Formula	Space group	Functional	Remark	Result	measured
TiNb6Rh2	C2/m, #12	DFT (r2SCAN)	-	EFG V_zz (Ti) 0.34 ×10²¹ V/m²; quadrupole asymmetry parameter for titanium 0.77; modulus of the titanium nuclear quadrupole coupling e²Qq/h 2.04 MHz; frequency of the uppermost Ti NQR line 0.410 MHz; EFG V_zz (Rh) 7.30 ×10²¹ V/m²; quadrupole asymmetry parameter for rhodium 0.07	-
NaNbO(SeO3)2	Cmc21, #36	r2SCAN+rVV10	-	B_0 40 GPa	-
YPd4Sn12	Im-3, #204	DFT (r2SCAN)	-	Y-4d N(E_F) per eV per Y atom 0.48; Pd-4d N(E_F) per eV per Pd atom 0.088; Sn-5s N(E_F) per eV per Sn atom 0.057; Sn-5p N(E_F) per eV per Sn atom 0.46	-
Ca4AuZn	P4/mmm, #123	DFT (r2SCAN)	-	shortest Ca–Au bond length 3.11 Å; shortest Ca–Zn bond length 3.15 Å	-
Ba2Ag3GaAl4	P-4m2, #115	DFT (r2SCAN)	-	number of 5p electrons per barium atom in filled states 6.0; mean energy of the filled barium 5p states measured from the Fermi level -13.36 eV; number of 4d electrons per silver atom in filled states 9.8; mean energy of the filled silver 4d states measured from the Fermi level -5.30 eV; number of 4s electrons per gallium atom in filled states 1.2; mean energy of the filled gallium 4s states measured from the Fermi level -6.32 eV	-
ThRhGa	P-62m	DFT (r2SCAN)	-	DOS at E_F with SOC 0.58 per eV per atom	-
CuCoF4	Cmmm	r2SCAN+U	-	linear pressure coefficient of E_g -1.7 meV/GPa; theoretical ∂E_g/∂(ln V) 0.21 eV; theoretical rate of change of the minimum vertical gap with the natural logarithm of volume 0.20 eV; logarithmic volume derivative of the magnetic moment 0.07; bulk modulus under hydrostatic loading 121 GPa	-
ScNiRhZn	F-43m	DFT (r2SCAN)	-	density of states at the Fermi level 0.48 per eV per atom	-
Cs2MgSe2	Ibam, #72	r2SCAN+rVV10	-	single-crystal elastic constant C11 30.7 GPa; single-crystal elastic constant C12 17.7 GPa; single-crystal elastic constant C13 13.3 GPa; single-crystal elastic constant C22 39.5 GPa; single-crystal elastic constant C23 8.3 GPa; single-crystal elastic constant C33 49.9 GPa	-
VNi4Al5	P4/mmm, #123	DFT (r2SCAN)	metallic, and in good metals electrons carry most of the heat	B/G 1.77; longitudinal sound velocity v_L 6.91 km s⁻¹; speed of sound (transverse waves) 3.92 km s⁻¹; average sound speed v_avg 4.36 km s⁻¹; Θ_D 562 K; κ_ph,min 1.5 W m⁻¹ K⁻¹	-
ZrNb	P4/nmm, #129	DFT (r2SCAN)	-	real part of the dielectric function at 633 nm -8.6; imaginary part of the dielectric function at 633 nm 19	-
YScRu4	F-43m, #216	DFT (r2SCAN)	metallic, and in good metals electrons carry most of the heat	B/G 5.79; longitudinal sound velocity v_L 5.03 km s⁻¹; speed of sound (transverse waves) 1.88 km s⁻¹; average sound speed v_avg 2.14 km s⁻¹; Θ_D 248 K; κ_ph,min 0.74 W m⁻¹ K⁻¹	-
Zr3Ti3NiAs2	P-62m, #189	DFT (r2SCAN)	-	average partial charge on zirconium by Bader partitioning 1.12 e; average partial charge on titanium by Bader partitioning 0.96 e; average partial charge on nickel by Bader partitioning -2.31 e; average partial charge on arsenic by Bader partitioning -1.96 e	-
K2CuSbCl6	P1, #1	r2SCAN+rVV10	-	modulus of the antimony nuclear quadrupole coupling e²Qq/h 78.1 MHz; frequency of the uppermost Sb NQR line 22.5 MHz	-
La2GeI2	P-3m1, #164	hybrid DFT (HSE06)	-	theoretical smallest valence-to-conduction band separation at the same k-point 0.74 eV; theoretical E_gap with SO coupling 0.55 eV; theoretical minimum vertical band gap in the presence of SOC 0.72 eV	-
Sc2(SeO3)(SeO4)(TeO3)	P21/c	DFT (r2SCAN)	-	average partial charge on scandium by Bader partitioning 2.19 e; average partial charge on tellurium by Bader partitioning 2.43 e; average partial charge on selenium by Bader partitioning 2.58 e; average partial charge on oxygen by Bader partitioning -1.20 e	-
Na3Sr2SbO6	C2/m	DFT (r2SCAN)	-	B/G 1.81; longitudinal sound velocity v_L 5.13 km s⁻¹; speed of sound (transverse waves) 2.90 km s⁻¹; average sound speed v_avg 3.22 km s⁻¹; Θ_D 393 K; κ_ph,min 1.0 W m⁻¹ K⁻¹	-
Cs2Y2PaS6	C2/m, #12	r2SCAN+rVV10 shifted to the HSE06 gap	-	refractive index at 589 nm normal to the ab plane 2.08; refractive index at 589 nm for light polarized along a 2.46; refractive index for 589 nm light polarised parallel to the b-axis 2.47	-
BiMnCl6	C2, #5	r2SCAN+U+rVV10	-	average partial charge on bismuth by Bader partitioning 1.76 e; average partial charge on manganese by Bader partitioning 1.61 e; average partial charge on chlorine by Bader partitioning -0.56 e	-
anglesite (lead(II) sulfate)	-	r2SCAN shifted to the HSE06 gap	-	refractive index n (λ → ∞) 1.87; high-frequency dielectric constant ε_∞ 3.51; refractive index at 589 nm 1.90; birefringence Δn at long wavelengths 0.024; birefringence (λ = 589 nm) 0.025; Abbe's number 45	refractive index = 1.89 (anglesite, at 589 nm), size of the birefringence = 0.017 (anglesite, single crystal, at 589 nm)
Gd2AuAl6Si4	R-3m, #166	DFT (r2SCAN)	-	magnetic polarization J 0.65 T; spin polarization ratio at the Fermi level 11 %	-
SrIrZn3	C2/m, #12	DFT (r2SCAN)	-	unscreened Drude plasma energy 3.71 eV; minimum principal-axis bare plasma energy ħω_p,min 2.05 eV; ħω of the lowest plasmon 12.09 eV; −ε′/ε″ (633 nm) 0.14; percentage of solar radiation absorbed by an opaque slab 43 %; fraction of daylight transmitted by a 10-nm-thick film 32 %	-
CsLi2LaI6	R-3, #148	r2SCAN+rVV10	-	ΔE_f -1.6 eV/atom	-
C4H7N3O3	P21/c, #14	r2SCAN+rVV10	-	number of 2p electrons per nitrogen atom in filled states 2.8; nitrogen 2p band centre (filled states only, valence band top at zero) -6.33 eV	-
Mg2Cu7Al12	P-6, #174	DFT (r2SCAN)	metallic, and in good metals electrons carry most of the heat	B/G 2.44; longitudinal sound velocity v_L 5.51 km s⁻¹; speed of sound (transverse waves) 2.84 km s⁻¹; average sound speed v_avg 3.18 km s⁻¹; Θ_D 385 K; κ_ph,min 1.0 W m⁻¹ K⁻¹	-
CaAg4ZnIn2	R-3m, #166	DFT (r2SCAN)	-	B_0 56 GPa	-
Ca2BN2	I4/mmm, #139	DFT (r2SCAN)	-	interstitial electron count per f.u. 0.13	-
Pt2AuIn2	P4/mbm	DFT (r2SCAN)	-	mean Pt Bader volume 20.4 Å^3; mean Au Bader volume 21.6 Å^3; mean In Bader volume 15.2 Å^3	-
La8RhPd5	I-4, #82	DFT (r2SCAN)	-	shortest La–Rh bond length 2.82 Å; shortest La–Pd bond length 2.91 Å	-
MgZr3	I4/mmm	DFT (r2SCAN)	-	number of 4d electrons per zirconium atom in filled states 3.3; mean energy of the filled zirconium 4d states measured from the Fermi level -1.21 eV	-
ZrPtP	P-6m2, #187	DFT (r2SCAN)	-	interband ε_2 at 0.5 eV 5.5; interband ε_2 at 0.75 eV 5.7; interband ε_2 at 1 eV 7.6; interband ε_2 at 1.25 eV 11; interband ε_2 at 1.5 eV 11; interband ε_2 at 2 eV 18	-
Sr2SmCu2NbO8	I4/mcm, #140	r2SCAN+U	-	shortest Cu–O bond length 1.94 Å; shortest Nb–O bond length 1.95 Å; shortest Sm–O bond length 2.43 Å; shortest Sr–O bond length 2.73 Å	-